amorphous SiO2 with 4.1 OH/nm², reaction O-H* + HfCp2Cl2 → O-Hf(C5H5)2Cl* + HCl (HfCp2Cl2 = dichlorobis(cyclopentadienyl)hafnium) at a full inhibitor layer of (dimethylamino)trimethylsilane (bound by SiMe3(NMe2) + H* → SiC3H9* + C2H7N; 2.8 per nm²), less one molecule per cell,, in-plane cell area 1.45 nm², pressure of the gas 10 Pa by transition-state theory on HSE06-D3(BJ)//r2SCAN+rVV10 (remark: not checked against measurements; one patch of a glass that a learned potential made; the slab has a lower form; with estimated vibrations) => activation energy for reaction out of the adsorbed state from the Arrhenius equation at 250 °C 1.50 eV, base-10 logarithm of the unimolecular rate constant from the adsorbed state in s⁻¹ at 250 °C -2.7, log10 of the back-reaction rate constant in s⁻¹ at 250 °C 12.1, Arrhenius activation energy for product desorption into the gas phase at 250 °C 0.28 eV, log10 k_des (k_des in s⁻¹) for the gaseous product at 250 °C 12.9, log10 of the reactive sticking coefficient at 250 °C -12.4